Q: What does r2SCAN give for 3C-SiC (F-43m) containing 1.5×10²¹ cm⁻³ of substitutional Al_Si (3.12% of the Si sublattice) (neutral dopants on a regular lattice, r2SCAN cell of the dopant-free crystal, SOC off) (remark: not checked against measurements)?
A: The hole Fermi energy (Ev − EF) with the acceptors replaced by host atoms and their holes compensated by jellium is 0.158 eV.

Q: What does r²SCAN ΔSCF on r²SCAN+rVV10 geometries give for a C atom (bonded to 3 H and Al) of intact adsorbed AlMe3 on pristine β-Si3N4(0001) (θ = 0.67 nm⁻²) (remark: not checked against measurements; the surface is metastable, as it has a lower form; at best metastable, as a reacted form is lower)?
A: The shift in C 1s binding energy from that of C bonded to 3 H and Al in gaseous trimethylaluminum (TMA) is 0.88 eV, the initial-state C 1s binding-energy shift vs. C bound to 3 H and Al in gas-phase trimethylaluminum is 1.89 eV and the final-state (screening) part of the C 1s shift (relative to C bonded to 3 H and Al in gaseous AlMe3) is -1.01 eV.

Task: estimate the ωB97X-D3(BJ) result for gaseous BBr3(NCMe)⁻ (doublet, anion of: (acetonitrile)tribromoboron).
Answer: ZPVE 1.426 eV

Q: What does scalar-relativistic Hartree-Fock give for an isolated pair of neutral V and Rh atoms (lowest electronic state found, head-on collision, by centre-of-mass energy) (remark: not checked against measurements)?
A: The closest-approach distance at 10 eV is 1.495 Å, the closest-approach distance at 30 eV is 1.264 Å, the closest-approach distance at 100 eV is 1.017 Å, the closest-approach distance at 300 eV is 0.802 Å, the closest-approach distance at 1000 eV is 0.596 Å and the closest-approach distance at 3000 eV is 0.4118 Å.

Q: What does r²SCAN molecular dynamics give for one impact of a neutral 15 eV He atom on clean W(100) surface (normal incidence, impact parameters 1.45 and 1.70 Å to two top-layer W atoms, slab at 0 K, depth measured from the topmost host atom, positive inward) (remark: one trajectory, not a mean)?
A: The net potential-energy increase ΔEp after 89.4 fs is 1.65 eV.

Task: estimate the PBEsol ΔSCF on r²SCAN+rVV10 geometries result for a surface Al atom (bonded to 5 O, and to S of the adsorbate; 2.0 Å below the adsorbate-free surface's top heavy atom) beside intact adsorbed MeSH on a-Al2O3 with OH coverage of 7.2 nm⁻² (θ = 0.90 nm⁻²) (remark: its lab check passed, but had no case like this; one small patch, and a learned potential made the glass; the surface is metastable, as it has a lower form).
Answer: Al 2p3/2 relative binding energy (substrate line set to zero) 0.59 eV

Task: estimate the PBEsol on HSE06 geometries result for H in an interstitial position in rutile (titanium dioxide) (charge 0, spin 1/2, about C1 symmetry, nucleus: O with 3 Ti at 1.88 to 2.02 Å, 2.02 Å from the atom with the most spin) (remark: the sign means little, as η is near 1).
Answer: CQ(¹⁷O) 0.97 MHz

Q: What does r²SCAN + Landauer transport give for the fcc Cu(111) / 4 atomic planes of fcc Rh(111) / fcc Cu(111) junction (stacked bottom to top, max. strain 3.9%, parallel close-packed directions, aligned electrodes) (remark: this method missed its lab check on sharp joins of pure metals; an idealized interface)?
A: The resistance–area product (RA) is 0.265 fΩ m², the mean electron reflection probability is 22.7 % and the Landauer G/A is 0.8568 ×10¹⁵ S/m².

Q: What does HISS give for N on O's site in amorphous In-Ga-Zn oxide (In:Ga:Zn = 5:1:6) (remark: a learned potential made the glass; not checked against measurements, and a related check on crystals missed; a single hole may be bound too weakly)?
A: The site-to-site standard deviation of the +1/0 thermodynamic transition level is 0.49 eV, the site-to-site standard deviation of the 0/-1 thermodynamic transition level is 0.45 eV, the site-to-site spread (1σ) in the (+1/0) defect level position above Ev is 0.48 eV and the site-to-site spread (1σ) in the (0/-1) defect level position above Ev is 0.46 eV.

Q: What does ωB97M-V/SMD//B3LYP-D4 with 12 explicit outer waters give for the reaction of [Cu(H2O)4]⁺ with I⁻ in water to give dissolved [CuI(H2O)3] and H2O (remark: this method missed its lab check; the method's mean absolute error on like measurements is 1.8 log units)?
A: The decadic logarithm of the complexation constant at 25 °C is 5.2 and the ΔG°_rxn(25 °C) is -29.7 kJ/mol.

Task: estimate the r²SCAN-D4//ωB97X-D3(BJ) result for the gas-phase dissociative ionization e⁻ + C6H5F → Ph + F⁺ + 2 e⁻ (parent molecule: fluorobenzene).
Answer: thermodynamic threshold (T = 0 K) 22.84 eV

Q: What does PBEsol give for Ni grain-boundary diffusion in fcc Cu along the Σ5 (210)[001] symmetric tilt boundary (remark: the same calculation in r2SCAN missed its lab check)?
A: The activation energy for diffusion along [1-20] (including any defect formation energy) is 0.95 eV.